Computed values

Compound, Symmetry, Functional, Remark, Result
Ba3O9Sc4, "R-3m, No. 166", HSE06 hybrid DFT, -, high-frequency dielectric constant 4.04; refraction index 2.01; optical anisotropy Δn 0.045; reflectance in the transparent region below the gap 0.113; electronic polarizability volume 27.7 Å³ per formula unit
ZnZrO3, R-3c, r2SCAN meta-GGA, has imaginary modes, high-frequency dielectric constant 4.57; refraction index 2.14; optical anisotropy Δn 0.045; reflectance in the transparent region below the gap 0.132; electronic polarizability volume 7.80 Å³ per formula unit; highest LO frequency of the IR-active modes 703 cm^-1
Ba2O6TiZr, "Fm-3m, No. 225", HSE06 hybrid DFT, -, high-frequency dielectric constant 4.74; refraction index 2.18; optical anisotropy Δn 0.000; reflectance in the transparent region below the gap 0.137; electronic polarizability volume 18.2 Å³ per formula unit
BBaBiO4, "Pnma, No. 62", HSE06 hybrid DFT, -, high-frequency dielectric constant 3.67; refraction index 1.92; optical anisotropy Δn 0.191; reflectance in the transparent region below the gap 0.099; electronic polarizability volume 12.2 Å³ per formula unit